Calculated properties

compound & symmetry & system & functional & remark & result \\
\hline
amorphous In-Ga-Zn-O (In:Ga:Zn = 2:1:3) & - & O atom (bonded to 2 In and 2 Ga; 3.66 Å from the defect) at interstitial H (charge -1; as a hydroxyl; nearest metals Zn at 2.4 Å, Ga at 2.5 Å, Ga at 2.5 Å, Ga at 2.6 Å and Zn at 3.3 Å) & HSE06 on r2SCAN geometries & such values missed their lab check; a learned potential made the glass; metals trap two of the electrons, and in HSE06 such forms are almost never as stable as charge +1; includes a lasting rearrangement of the glass & C_Q(¹⁷O) 4.12 MHz \\
H_i in a-In-Ga-Mg-O (In:Ga:Mg = 1:1:1) & - & avg. over sites & HISS + transition-state theory with r2SCAN prefactors & a learned potential made the glass; not checked against measurements; only 9 of 18 sites gave a value; a larger cell would probably lower r2SCAN's barrier at some sites & log10(k/s⁻¹) for the lowest-barrier M–H → hydroxyl conversion at 100 °C, q = -1 -3.9; log10(k/s⁻¹) for the lowest-barrier M–H → hydroxyl conversion at 250 °C, q = -1 1.0; log10(k/s⁻¹) for the lowest-barrier M–H → hydroxyl conversion at 400 °C, q = -1 3.7 \\
amorphous In-Ga-Zn-O (In:Ga:Zn = 1:2:1) & - & O atom (bonded to 2 In and 2 Zn at 1.95 to 2.37 Å), quenched sample no. 8, free of defects & HSE06 on r2SCAN geometries & such values missed their lab check; a learned potential made the glass & C_Q(¹⁷O) 4.30 MHz \\
tetragonal InAlP2 & P-4m2 & point defect H_P & hybrid DFT (HSE06) & - & most positive stable charge state 2 e \\
CH3CNH_ads on platinum (111) & - & - & rev-vdW-DF2 & - & net QTAIM charge on the adsorbate 0.05 e; Δφ on adsorption at 1.29 nm² per adsorbate -0.96 eV; ω_max of the adsorbate (harmonic) 3375 cm-1 \\
gaseous Sn(SMe)4 & - & name: tetrakis(methanethiolato)tin & G0W0@ωB97X-D3(BJ)//ωB97X-D3(BJ) & - & binding energy of occupied level 1, counted from the highest, with levels of like energy grouped 9.2 eV \\
an O vacancy with added 2 H near the interface of Al2O3 on GaN(0001) & - & 4.8 Å into the amorphous Al2O3 from interface 1, the Ga face, (0001), of GaN against Al2O3 & hybrid DFT (HSE06) & one site in one model; the passivant doesn't stay bonded at the defect & spin-only total magnetic moment of the supercell, charge state +3 1 μ_B; maximum Hirshfeld spin moment on a single atom (Al), charge state +3 0.37 μ_B \\
isolated slab of 8 cation layers cleaved from bulk α-Al2O3 (corundum, R-3c) along the (01-12) plane & - & hkl in the 4.8 × 4.8 × 13.0 Å setting, 2×2 supercell, unpassivated, 2 Mg-substituted Al sites and 1 O vacancy per 97 Å² cell, dopants in the first cation layer from the surface & LDA on r2SCAN+rVV10 geometries & the same calculation in r2SCAN+rVV10 missed its lab check & segregation energy relative to the film centre, negative if favourable -1.240 eV per Mg \\
aniline adsorbed on chlorinated α-Al2O3(0001), with 5.1 terminal Cl and 5.1 bridging OH per nm² & - & intact molecule, surface coverage 0.73 nm^-2 & r2SCAN+rVV10 & distant slab atoms move, so it may depend on the cell's size; at best metastable, as a reacted form is lower in r2SCAN+rVV10 & slab deformation energy 1.20 eV; distortion energy of the adsorbate, E_dist,ads 0.33 eV; adsorbate-surface interaction energy relative to the deformed fragments -2.40 eV; change in nonlocal dispersion energy on adsorption -0.46 eV \\
Si vacancy near the interface of HfO2/SiO2 on Si0.75Ge0.25(001) pseudomorphically strained to Si & - & interface 4 (SiO2 at the lower (001) face of Si0.75Ge0.25), 7.3 Å into Si0.75Ge0.25, bonded to 1 Ge + 3 Si & DFT (r2SCAN) & one site in one model; a nearby site is lower; a lower state of another sort isn't counted; includes a wider rearrangement of the stack; not converged with the cell's size; the same calculation in HSE06 missed its lab check & Et − Ev (0/-1), Si0.75Ge0.25 0.13 eV; Et − Ev (-1/-2), Si0.75Ge0.25 0.32 eV \\
In-Ga-O in the amorphous phase (In:Ga at. ratio 1:2) & - & Ga atom (neighbours O at 1.82, 1.83, 1.84 and 1.97 Å; nearest metal Ga at 3.07 Å; 2.31 Å from the defect) at interstitial H (charge +1; as a hydroxyl; nearest metals Ga at 2.3 Å, In at 2.6 Å, In at 2.6 Å, Ga at 2.7 Å and Ga at 2.7 Å) & LAK on r2SCAN geometries & such values missed their lab check; a learned potential made the glass & C_Q (e²qQ/h) of ⁷¹Ga 25.6 MHz; EFG asymmetry parameter η 0.43 \\
rhombohedral LaAlO3 & R-3c & migration of the carbon interstitial, path: the lowest for long-range travel, charge -2 & DFT (r2SCAN) & rough, as the host's stress is far from linear; a rival form or path lies close; not checked against measurements & lowest principal value of the migration dipole tensor, P_saddle − ⟨P_ground⟩ with the ground state averaged over its orientations (positive when it dilates the lattice) -3.0 eV; middle eigenvalue of ΔP = P_saddle − ⟨P_ground state⟩, with ⟨ ⟩ the average over orientations (positive for lattice expansion) 4.5 eV; maximum eigenvalue of the elastic dipole difference P_saddle − ⟨Pgs⟩, with ⟨ ⟩ the average over orientations (positive = expansive) 15.3 eV \\
Si-O bond scission in Si(CH3)(OH)2-OSi(OH)3 (low-k SiCOH cluster model) by aqueous HF2⁻ in the presence of NH4⁺ & - & 3 additional explicit water molecules, 1 M preassociated etchant, alternative associative pathway, not the lowest path found & PBE0-D3(BJ)/SMD//B3LYP-D4 & this method missed its lab check & Gibbs free energy barrier at 25 °C (largest rise from the reactants or any preceding minimum) 63.9 kJ mol⁻¹ \\
H/Si(001)-(2×1) (fully covered apart from the reacting sites) & - & band of the rock of SiH3 bonded to Si (mixed with the motion of the slab's own bonds; Si-Cl stretch of Cl bonded to Si; 2 modes per cell) at the reacting site after the step SiH3Cl(g) → SiH3* + Cl* (at the two atoms of one dimer (bare Si and bare Si)), simulation cell of 2.4 nm² & DFT-PBEsol & not checked against measurements; the product may have lower forms; rough, from few k-points & infrared intensity per cell, sum of the two in-plane polarizations 29 km/mol \\
Ir(111)-(2×2) with 0.25 ML of O in fcc sites & - & surface Ir atom (bonded to 9 Ir, and to S of the adsorbate; 1.0 Å below the adsorbate-free surface's top heavy atom) beside intact adsorbed SF4, surface coverage 0.98 nm⁻² & r2SCAN on r2SCAN+rVV10 geometries & at best metastable, as a reacted form is lower & ground-state partial charge on Ir from Bader analysis 0.00 e; atoms-in-molecules (AIM) charge on Ir with the core vacancy present and its charge counted -0.16 e \\
one Xe atom on free-standing monolayer h-BN with a 16-atom hole (four rings, fused as in pyrene) whose 10 rim atoms each carry one H & - & relaxed defect with distinct sides, one designated upper & r2SCAN+rVV10 & r2SCAN+rVV10 missed its lab check on the few such cases measured; only a gas that has settled in a well meets a barrier & permeation TS energy (gas-phase reference) -0.136 eV \\
monoclinic HfO2 & P21/c & vacancy of O next to a vacancy of O, on the O site with 4 Hf neighbours at a mean 2.20 Å and the O site with 3 Hf neighbours at a mean 2.08 Å, net spin 0 μB at charge +2 and 1 μB at charge +1, in a metastable form at charge +2 & DFT (r2SCAN) & the pair isn't bound at some charges & offset ΔQ of the potential energy curve minima for charge states +2 and +1 2.94 amu^½ Å; maximum atomic displacement between charge states +2 and +1 0.12 angstrom \\
bare Cu(100) & - & C atom (in C6H16NSi; bonded to 3 H and C; one of 4 alike) of reacted SiH3(NiPr2) (split into C6H16NSi (on Cu) and H (on Cu)), coverage 0.99 per nm² & r2SCAN on r2SCAN+rVV10 geometries & other products may be lower; the hole is probably overscreened in this small cell; a charge-transfer final state, so the main line may lie higher & atoms-in-molecules (AIM) charge on C with the core vacancy present and its charge counted -1.11 e; Bader electrons gained by the adsorbate upon core-hole creation (overestimates the charge transfer) 0.43 \\
monoclinic ZrO2 & P21/c & Ta on Zr's site next to interstitial H, charge +1, spin 1/2, about C1 symmetry, nucleus: Zr with 7 O at 2.05 to 2.25 Å, 3.4 Å from the atom with the most spin & DD-PBE0 on HSE06 geometries & hardly checked against measurements for such a metal; this charge is never the stable one; the isotropic part lacks core polarization & axial hyperfine parameter b of ⁹¹Zr (defined by A∥ = a + 2b) 0.56 MHz \\
h-BN & P63/mmc & point defect V_B, total magnetization (μB): 1 for q = 0, 2 for q = -1 & DD-r2SCAN & may be a broken-symmetry spin state & (0/−) charge transition level above the VBM 2.47 eV; (0/−) charge transition level below the CBM 4.27 eV \\
the aqueous cleavage of the Si-Si bond of SiF-Si at a corner of a ten-atom cage cut from silicon and capped with H, as on a (111) face (a cluster model of silicon) by water (helped by NH3) & - & 3 further explicit waters, etchant at 1 mol/L, associative path & ωB97M-V/SMD//B3LYP-D4 & this method missed its lab check; no saddle was found, so a constrained structure stands in for it & ΔG‡ of TS2 (Si–Si scission, 25 °C) measured from the separated reactants 41.0 kJ mol⁻¹ \\
HfN & Fm-3m & dissolved Nb, rich limits set by the pure elements or spontaneous vacancies, ignoring other compounds & RPBE on r2SCAN geometries & not checked against measurements & Hf-rich equilibrium activation enthalpy of interstitial diffusion, with its most stable site as the zero of energy 11.32 eV; N-rich equilibrium activation enthalpy of interstitial diffusion, with its most stable site as the zero of energy 12.08 eV \\
CHCCHCCO* → CHCCHC* + CO* on Rh(100) & - & - & harmonic transition-state theory on r2SCAN+rVV10//rev-vdW-DF2 & the same calculation in rev-vdW-DF2 missed its lab check on barriers & log10 of the rate constant of the forward reaction in s⁻¹ at 200 °C 8.0; log10 of the rate constant of the forward reaction in s⁻¹ at 300 °C 8.9; log10 of the rate constant of the forward reaction in s⁻¹ at 400 °C 9.5; log10 of the backward rate constant in site⁻¹ s⁻¹ at 300 °C and unit coverages 0.1; log10 of the reaction probability per gas-surface collision at 300 °C 0.0 \\
WS2 & - & knocked-on tungsten atom, 2H phase, CN = 6 (S), 150-atom supercell, T = 0 K, r2SCAN+rVV10 lattice parameters, v₀ ∥ [-1 0.73 0.27 -0.02], 55° from a bond axis, miss distance 0.8 Å to the W atom 3.1 Å ahead, single MD trajectory, 51.4 eV PKA & r2SCAN molecular dynamics & - & PKA displacement at t = 96 fs 2.96 angstrom; PKA displacement at t = 141.28 fs 3.06 angstrom; PKA displacement at t = 210.53 fs 2.73 angstrom; PKA displacement at t = 313.32 fs 2.18 angstrom; PKA displacement at t = 473.98 fs 1.76 angstrom; PKA displacement at t = 703.78 fs 2.09 angstrom \\
the first intermediate in the aqueous cleavage of the Si-N bond of Si(OH)2F-NHSiH3 (a cluster model of silicon nitride) by HF with H3PO4 & - & 3 further explicit waters, etchant at 1 mol/L, its parts already together, associative path; at this point: adduct & ωB97M-V/SMD//B3LYP-D4 & - & Wiberg bond index of the Si–N bond to the leaving group 0.43; IAO charge on the central Si atom 1.91 e; charge of the departing N atom in the intrinsic atomic orbital basis -0.95 e \\
Ga-Zn-O in the amorphous phase (Ga:Zn at. ratio 2:1) & - & O atom (bonded to 3 Ga; 3.58 Å from the defect) at interstitial H (charge +1; as a hydroxyl; nearest metals Ga at 2.4 Å, Zn at 2.5 Å, Zn at 2.6 Å, Ga at 2.8 Å and Ga at 3.1 Å) & DFT (r2SCAN) & such values missed their lab check; a learned potential made the glass & C_Q(¹⁷O) 5.27 MHz; EFG asymmetry parameter η 0.79 \\
the aqueous cleavage of the Si-O bond of Si(OH)3-OAl(OH)2(H2O) (a cluster model of a silicate of Al) by HF with H3O⁺ & - & 3 further explicit waters, etchant at 1 mol/L, its parts already together, associative path & r2SCAN-D4/SMD//B3LYP-D4 & this method missed its lab check; includes the metal's uptake of water; the metal may hold too few waters; forms with a further bridge, which can be much lower, were left out & Gibbs free energy change from the separated reactants to the product complex at 25 °C -53.9 kJ mol⁻¹ \\
HfO2(-111) (monoclinic, fluorinated surface, 18.3 F/nm²) & - & reaction HfBr* + F* + SiBr4(g) → HfBr2* + SiFBr3(g) at a top Hf atom (originally bonded to 6 F; already out on the surface, 6.3 Å from its lattice site), rebuilt surface geometry, in-plane cell area 1.31 nm² & r2SCAN+rVV10 & not checked against measurements; the surface has many rebuilt forms, and lower ones may exist; the surface is metastable, as it has a lower form & reaction energy for uptake of the ligand -0.28 eV \\
amorphous InGaZnO4 quenched at 3 K/ps & - & H atom (neighbours Ga at 1.52 Å (which has 3 O), Zn at 2.18 Å (4 O); nearest O at 2.04 and 2.60 Å) at an O vacancy with one H 3.7 Å away (charge -1; as H on metal; the missing O was bonded to 1 In, 1 Ga and 2 Zn; the metals nearest to the vacant site are Ga at 1.2 Å, Ga at 1.7 Å, Ga at 2.8 Å, Zn at 3.0 Å and In at 3.3 Å) & LAK on r2SCAN geometries & such values missed their lab check, which had only other elements; a learned potential made the glass; it may ionize in a larger cell; metals trap two of the electrons, and in HSE06 such forms are almost never as stable as charge +1 & NQCC C_Q for ²H 0.082 MHz; EFG asymmetry parameter η 0.12 \\
planar-constrained hexagonal h-AlN with 8.33% of the cations replaced by Zn and 8.33% by Hf & - & wz (0001) in-plane lattice, ε∥ = -1%, 1 SQS, Al40Zn4Hf4N48 & DFT (LDA) & not checked against measurements & relative energy (wurtzite film = 0) 404.3 meV per formula unit \\
NH3* → NH2* + H* on Mo(321) already carrying 3.6 × 10¹⁴ N(CH3)2/cm² & - & A = 1.11 nm² & optB88-vdW//rev-vdW-DF2 & the same calculation in rev-vdW-DF2 missed its lab check on clean surfaces' barriers & transition-state energy relative to the adsorbed reactant 0.68 eV; ETS − E(separately adsorbed products) 1.99 eV; ΔΔE_TS (covered − clean, each vs. gas phase) 0.47 eV \\
In-Zn-O in the amorphous phase (In:Zn at. ratio 2:1) & - & H atom (of a hydroxyl; nearest O at 1.027 and 1.55 Å; its O has In at 2.20 Å (which has 5 O), In at 2.32 Å (6 O), In at 2.41 Å (6 O)) at an O vacancy holding two H (charge +2; as one H on metal and a hydroxyl; the missing O was bonded to 2 In and 2 Zn; nearest metals Zn at 2.2 Å, In at 2.2 Å, Zn at 2.3 Å, In at 2.6 Å and In at 2.9 Å) & DFT (r2SCAN) & such values missed their lab check, which had only other elements; a learned potential made the glass; includes a lasting rearrangement of the glass & NQCC C_Q for ²H 0.139 MHz; EFG asymmetry parameter η 0.10 \\